Simulation summary

H interstitial near the amorphous La2O3/amorphous HfO2 interface, 5.3 Å into the amorphous La2O3 from interface 2, bonded to 1 La + 1 O at charge +1, bonded to 3 La at charge -1; r2SCAN (remark: one site in one model; shallow levels aren't counted; includes a wider rearrangement of the stack); stable charge with the Fermi level at the VBM of amorphous La2O3: 1 e; stable charge with the Fermi level at the CBM of amorphous La2O3: -1 e